{"formula": "I6 Na2 Pb1 Sr1", "sg": "R3, rhombohedral", "xc": "PBEsol+D3", "m_h* (harmonic average over directions) [m_e]": 1.374, "Hill shear modulus [GPa]": 4.36, "modulus of elasticity (Hill average) [GPa]": 12.13, "elastic stiffness c11 [GPa]": 22.47, "elastic stiffness c12 [GPa]": 15.14}
{"formula": "Ge1 Hf1 O8 Si2", "sg": "Immm, orthorhombic", "xc": "DFT (LDA)", "m_h* (harmonic average over directions) [m_e]": 1.492}
{"formula": "Mn2SnO4 (manganese orthostannate)", "sg": "Cmmm, orthorhombic", "xc": "PBEsol+SOC", "remark": "doubtful", "m_h* (harmonic average over directions) [m_e]": 1.001}
{"formula": "Ag1 Rh1 S2", "sg": "R-3m, rhombohedral", "xc": "SCAN", "m_h* (harmonic average over directions) [m_e]": 0.955}